Calculated properties

Crystal & Symmetry & Case & Functional & Remark & Highest zone-center phonon frequency [cm-1] \\
\hline
RuSi$_{2}$ & Fm-3m & - & GGA-PBEsol & without LO-TO splitting & 268 \\
LuTaO$_{4}$ & P-4m2 & - & MACE-MPA-0 (machine-learned potential) & without LO-TO splitting & 657 \\
Ge5Si & Imm2 & +1% biaxial strain in the (001) plane, other dimensions held & GFN1-xTB (tight binding) & without LO-TO splitting & 298 \\
antiperovskite CdCNi$_{3}$ & Pm-3m & - & MACE-MPA-0 (machine-learned potential) & without LO-TO splitting & 438 \\